Calculated properties

According to optB88-vdW, CaMg<sub>5</sub>As<sub>4</sub> (space group P-3m1) has an elastic constant C33 of 88.29 GPa, an elastic constant C44 of 21.65 GPa, a Poisson's ratio (Hill average) of 0.318, a longitudinal speed of sound in a polycrystal of 4.901 km/s, a transverse speed of sound in a polycrystal of 2.531 km/s and an elastic Debye temperature of 298.3 K.

According to DFT (PBEsol), ordered Hf<sub>0.75</sub>Ti<sub>0.25</sub>C (space group I4/mmm) has an elastic constant C33 of 536.5 GPa, an elastic constant C44 of 170.2 GPa, a Poisson's ratio (Hill average) of 0.201, a longitudinal speed of sound in a polycrystal of 6.667 km/s, a transverse speed of sound in a polycrystal of 4.077 km/s and an elastic Debye temperature of 590.4 K.

According to DFT (PBEsol), Lu2Y2GaN5 (space group R-3m) has an elastic constant C33 of 353.0 GPa, an elastic constant C44 of 92.74 GPa, a Poisson's ratio (Hill average) of 0.290, a longitudinal speed of sound in a polycrystal of 5.889 km/s, a transverse speed of sound in a polycrystal of 3.204 km/s and an elastic Debye temperature of 454.7 K.

According to N12, CoNiP (space group P4/nmm) has an elastic constant C33 of 481.1 GPa, an elastic constant C44 of 69.30 GPa, a Poisson's ratio (Hill average) of 0.340, a longitudinal speed of sound in a polycrystal of 6.865 km/s, a transverse speed of sound in a polycrystal of 3.380 km/s and an elastic Debye temperature of 513.0 K.

At the DFT (PBEsol) level, Ga<sub>4</sub>NPSbAs (space group I-4) shows an elastic constant C33 of 122.9 GPa, an elastic constant C44 of 66.52 GPa, a Poisson's ratio (Hill average) of 0.258, a Vickers hardness (empirical estimate) of 7.450 GPa, a longitudinal speed of sound in a polycrystal of 5.241 km/s and a transverse speed of sound in a polycrystal of 2.994 km/s.

According to DFT (PBEsol), CdSnPAs (space group R3m) has an elastic constant C33 of 92.23 GPa, an elastic constant C44 of 17.44 GPa, a Poisson's ratio (Hill average) of 0.329, a longitudinal speed of sound in a polycrystal of 4.007 km/s, a transverse speed of sound in a polycrystal of 2.023 km/s and an elastic Debye temperature of 226.2 K.

According to DFT (PBEsol), CaAlGeH (space group P3m1) has an elastic constant C33 of 59.19 GPa, an elastic constant C44 of 40.05 GPa, a Poisson's ratio (Hill average) of 0.202, a longitudinal speed of sound in a polycrystal of 5.650 km/s, a transverse speed of sound in a polycrystal of 3.452 km/s and an elastic Debye temperature of 440.5 K.

At the DFT (PBEsol) level, AlB<sub>2</sub>P<sub>2</sub>Sb (space group P3m1) shows an elastic constant C33 of 258.1 GPa, an elastic constant C44 of 64.02 GPa, a Poisson's ratio (Hill average) of 0.220, a Vickers hardness (empirical estimate) of 11.14 GPa, a longitudinal speed of sound in a polycrystal of 7.293 km/s and a transverse speed of sound in a polycrystal of 4.369 km/s.

At the HSE06 hybrid DFT level, Co3CuAl4 (space group P4/mmm) shows an elastic constant C33 of 251.9 GPa, an elastic constant C44 of 146.3 GPa, a Poisson's ratio (Hill average) of 0.220, a longitudinal speed of sound in a polycrystal of 7.354 km/s, a transverse speed of sound in a polycrystal of 4.404 km/s and an elastic Debye temperature of 641.1 K.

According to DFT (PBEsol), Hf<sub>4</sub>O<sub>2</sub>AsTe (space group P-6m2) has an elastic constant C33 of 257.9 GPa, an elastic constant C44 of 42.19 GPa, a Poisson's ratio (Hill average) of 0.366, a longitudinal speed of sound in a polycrystal of 4.099 km/s, a transverse speed of sound in a polycrystal of 1.884 km/s and an elastic Debye temperature of 250.5 K.

According to optB88-vdW, Ba<sub>2</sub>AuP (space group R3m) has an elastic constant C33 of 56.51 GPa, an elastic constant C44 of 20.03 GPa, a Poisson's ratio (Hill average) of 0.311, a longitudinal speed of sound in a polycrystal of 3.029 km/s, a transverse speed of sound in a polycrystal of 1.585 km/s and an elastic Debye temperature of 160.4 K.

According to DFT (PBEsol), CuRh2RuSc8 (space group I4/mmm) has an elastic constant C33 of 70.11 GPa, an elastic constant C44 of 45.12 GPa, a Poisson's ratio (Hill average) of 0.349, a longitudinal speed of sound in a polycrystal of 4.582 km/s, a transverse speed of sound in a polycrystal of 2.206 km/s and an elastic Debye temperature of 275.7 K.

According to DFT (PBEsol), HfTiNbN<sub>3</sub> (space group I4mm) has an elastic constant C33 of 552.2 GPa, an elastic constant C44 of 116.0 GPa, a Poisson's ratio (Hill average) of 0.262, a longitudinal speed of sound in a polycrystal of 7.269 km/s, a transverse speed of sound in a polycrystal of 4.129 km/s and an elastic Debye temperature of 623.5 K.

At the DFT (PBEsol) level, TlInBr<sub>3</sub> (space group R3) shows an elastic constant C33 of 16.44 GPa, an elastic constant C44 of 8.14 GPa, a highest zone-centre vibration of the computed cell of 154.7 cm⁻¹, a Poisson's ratio (Hill average) of 0.384, a longitudinal speed of sound in a polycrystal of 2.090 km/s and a transverse speed of sound in a polycrystal of 0.907 km/s.

At the DFT (PBEsol) level, WV<sub>2</sub>C<sub>2</sub> (space group R-3m) shows an elastic constant C33 of 440.3 GPa, an elastic constant C44 of 114.2 GPa, a Poisson's ratio (Hill average) of 0.274, a longitudinal speed of sound in a polycrystal of 6.850 km/s, a transverse speed of sound in a polycrystal of 3.821 km/s and an elastic Debye temperature of 577.5 K.

At the DFT (PBEsol) level, KAlSe<sub>2</sub> (space group I4/mcm) shows an elastic constant C33 of 90.91 GPa, an elastic constant C44 of 15.16 GPa, a Poisson's ratio (Hill average) of 0.237, a longitudinal speed of sound in a polycrystal of 3.681 km/s, a transverse speed of sound in a polycrystal of 2.162 km/s and an elastic Debye temperature of 242.7 K.

At the HSE06 hybrid DFT level, Ta<sub>6</sub>WPt (space group I4/mmm) shows an elastic constant C33 of 293.7 GPa, an elastic constant C44 of 120.6 GPa, a Poisson's ratio (Hill average) of 0.322, a longitudinal speed of sound in a polycrystal of 4.538 km/s, a transverse speed of sound in a polycrystal of 2.327 km/s and an elastic Debye temperature of 300.1 K.

According to DFT (PBEsol), Ti2Pd2Cu2InAl (space group P-4m2) has an elastic constant C33 of 173.0 GPa, an elastic constant C44 of 91.22 GPa, a Poisson's ratio (Hill average) of 0.366, a longitudinal speed of sound in a polycrystal of 5.146 km/s, a transverse speed of sound in a polycrystal of 2.364 km/s and an elastic Debye temperature of 323.5 K.

According to DFT (PBEsol), NbW<sub>2</sub>Mo<sub>5</sub> (space group I4/mmm) has an elastic constant C33 of 486.4 GPa, an elastic constant C44 of 97.10 GPa, a Poisson's ratio (Hill average) of 0.318, a longitudinal speed of sound in a polycrystal of 5.902 km/s, a transverse speed of sound in a polycrystal of 3.052 km/s and an elastic Debye temperature of 406.7 K.

At the HISS level, SrMg5 (space group P6/mmm) shows an elastic constant C33 of 68.00 GPa, an elastic constant C44 of 24.60 GPa, a Poisson's ratio (Hill average) of 0.246, a longitudinal speed of sound in a polycrystal of 5.146 km/s, a transverse speed of sound in a polycrystal of 2.988 km/s and an elastic Debye temperature of 324.1 K.

At the DFT (PBEsol) level, ordered Mg<sub>0.4</sub>Zn<sub>0.6</sub>S<sub>0.8</sub>Se<sub>0.2</sub> (space group I-4m2) shows an elastic constant C33 of 90.82 GPa, an elastic constant C44 of 29.33 GPa, a Poisson's ratio (Hill average) of 0.339, a longitudinal speed of sound in a polycrystal of 5.273 km/s, a transverse speed of sound in a polycrystal of 2.604 km/s and an elastic Debye temperature of 315.0 K.

At the HSE06 hybrid DFT level, Rh<sub>2</sub>Cu<sub>3</sub> (space group R-3m) shows an elastic constant C33 of 284.8 GPa, an elastic constant C44 of 61.96 GPa, a Poisson's ratio (Hill average) of 0.301, a longitudinal speed of sound in a polycrystal of 5.282 km/s, a transverse speed of sound in a polycrystal of 2.816 km/s and an elastic Debye temperature of 401.0 K.

At the DFT (PBEsol) level, W<sub>4</sub>Pt (space group R-3m) shows an elastic constant C33 of 574.0 GPa, an elastic constant C44 of 94.47 GPa, a Drude plasma energy (mean over directions) of 4.834 eV, a Drude plasma energy (in the basal plane) of 4.327 eV, a Drude plasma energy (along c) of 5.715 eV and a resistivity times mean free path, ρλ (mean over directions) of 9.459 10⁻¹⁶ Ω m².

According to DFT (PBEsol), CaPdAlSi<sub>2</sub> (space group I-4m2) has an elastic constant C33 of 220.8 GPa, an elastic constant C44 of 64.22 GPa, a Poisson's ratio (Hill average) of 0.266, a longitudinal speed of sound in a polycrystal of 6.333 km/s, a transverse speed of sound in a polycrystal of 3.577 km/s and an elastic Debye temperature of 458.7 K.

At the DFT-LDA level, cesium hexachloroantimonate (CsSbCl<sub>6</sub>) (space group R-3) shows an elastic constant C33 of 44.18 GPa, an elastic constant C44 of 6.45 GPa, a Poisson's ratio (Hill average) of 0.297, a longitudinal speed of sound in a polycrystal of 2.969 km/s, a transverse speed of sound in a polycrystal of 1.594 km/s and an elastic Debye temperature of 177.4 K.

According to DFT (PBEsol), RhNi<sub>2</sub>Mg<sub>3</sub> (space group P4/mmm) has an elastic constant C33 of 161.1 GPa, an elastic constant C44 of 74.54 GPa and a Poisson's ratio (Hill average) of 0.299.

At the SG4 level, InPO4 (space group I-4) shows an elastic constant C33 of 25.73 GPa, an elastic constant C44 of 10.70 GPa, a Poisson's ratio (Hill average) of 0.255, a longitudinal speed of sound in a polycrystal of 3.013 km/s, a transverse speed of sound in a polycrystal of 1.728 km/s and an elastic Debye temperature of 218.9 K.

At the DFT (PBEsol) level, CaPtSiN (space group P4/nmm) shows an elastic constant C33 of 258.9 GPa, an elastic constant C44 of 55.29 GPa, a Poisson's ratio (Hill average) of 0.300, a longitudinal speed of sound in a polycrystal of 5.443 km/s, a transverse speed of sound in a polycrystal of 2.910 km/s and an elastic Debye temperature of 386.2 K.

At the DFT (PBEsol) level, Ta2Pt3 (space group I4/mmm) shows an elastic constant C33 of 420.5 GPa, an elastic constant C44 of 136.7 GPa, a Poisson's ratio (Hill average) of 0.317, a longitudinal speed of sound in a polycrystal of 4.546 km/s, a transverse speed of sound in a polycrystal of 2.352 km/s and an elastic Debye temperature of 312.9 K.

At the DFT (PBEsol) level, ZrMo<sub>3</sub>C<sub>4</sub> (space group I4/mmm) shows an elastic constant C33 of 694.8 GPa, an elastic constant C44 of 89.73 GPa, a Poisson's ratio (Hill average) of 0.296, a longitudinal speed of sound in a polycrystal of 7.970 km/s, a transverse speed of sound in a polycrystal of 4.287 km/s and an elastic Debye temperature of 646.9 K.

According to DFT (PBEsol), CaScS<sub>2</sub> (space group P6<sub>3</sub>/mmc) has an elastic constant C33 of 155.0 GPa, an elastic constant C44 of 58.23 GPa, a Poisson's ratio (Hill average) of 0.235, a longitudinal speed of sound in a polycrystal of 6.884 km/s, a transverse speed of sound in a polycrystal of 4.051 km/s and an elastic Debye temperature of 497.8 K.

According to DFT (PBEsol), Mg<sub>2</sub>LaZn<sub>3</sub> (space group P6/mmm) has an elastic constant C33 of 128.4 GPa, an elastic constant C44 of 43.88 GPa, a Drude plasma energy (mean over directions) of 4.221 eV, a Drude plasma energy (in the basal plane) of 3.900 eV, a Drude plasma energy (along c) of 4.800 eV and a resistivity times mean free path, ρλ (mean over directions) of 15.41 10⁻¹⁶ Ω m².